At the PBE+SOC level, TiNb2 (space group P-3m1) shows a N(E) within ~0.2 eV of EF of 1.422 states/eV per atom and an avg. Fermi velocity vF of 2.771 10⁵ m/s.
According to LDA, LiAgIn2Te4 (space group I-4) has an enthalpy of formation of -0.4 eV per atom.
According to PET-OMAD-S (machine-learned potential), SrCaCd4P4 (space group C2/m) has an arithmetic mean of the Voigt and Reuss shear moduli of 34.41 GPa, a polycrystalline Young's modulus (Hill) of 85.63 GPa, a maximum zone-centre vibrational frequency of the computational cell of 288.2 cm⁻¹, a mixing enthalpy with respect to P-3m1 CaCd2P2 and P-3m1 SrCd2P2 of 4.367 meV atom⁻¹, a Poisson's ratio νH in the Hill approximation of 0.244 and a longitudinal wave speed cL in a polycrystal of 4.425 km/s.
According to TASK, SnSi7 (space group P-4m2) has a computed minimum direct energy gap of 0.754 eV.
At the GGA-PBEsol level, SrCa (space group P4/mmm) shows an average volume per atom of 46 Å³ per atom.
According to GGA-PBE, calcite CaCO3 (space group R-3c) has a harmonic mean of the directional hole effective masses of 2.503 m_e.
According to MACE-MPA-0 (machine-learned potential), rhombohedral Sb (+0.5% uniaxial strain along [1-100]) (remark: doubtful: it relaxed to a cell whose proportions differ from the given one's by over 8%) has an E(ε) − E(0) of 0.117 meV atom⁻¹ and a uniaxial stress σ (positive in tension) of 0.225 GPa.
At the r²SCAN level, RuNi (space group P4/mmm) shows a N(E) within ~0.2 eV of EF of 1.222 states/eV per atom, a Drude plasma energy ħω_p averaged over directions of 7.638 eV, an in-plane Drude plasma frequency of 7.769 eV, a bare c-axis plasma frequency ωp,c of 7.369 eV, a product of resistivity and electron mean free path, averaged over directions of 4.471 10⁻¹⁶ Ω m² and a basal-plane resistivity scaling figure of merit (ρ0λ) of 4.469 10⁻¹⁶ Ω m².
According to GW (G0W0 from PBE), LiBaAs (space group P-6m2) (at 1.5 GPa) has a computed minimum direct energy gap of 1.103 eV.
At the LDA level, Pb2SnS2Se (space group P-3m1) shows an average volume per atom of 25 Å³ per atom.
According to GGA-PBE, WRuCuAl5 (space group P4/mmm) has an enthalpy of formation of -0.3 eV per atom.
According to LDA, PbGe (space group F-43m) has a N(E) within ~0.2 eV of EF of 0.116 states/eV per atom.
At the GGA-PBEsol level, CSi2 (space group P3m1) (remark: without LO-TO splitting) shows a top zone-centre optical mode of 776 cm⁻¹.
Experimentally, unstrained ZnS (cubic, F-43m) has an electron mass of 0.34 m_e. At the LDA level, zinc-blende ZnS (-1.5% biaxial strain in the (001) plane) shows a conduction-band effective mass of 0.17 m_e.
According to GGA-PBE, MoGeSi (space group P4/nmm) has an average volume per atom of 15 Å³ per atom.
According to PET-OMat-S (machine-learned potential), AlBAs2 (space group R3m) (at 5 GPa) has an average volume per atom of 18 Å³ per atom.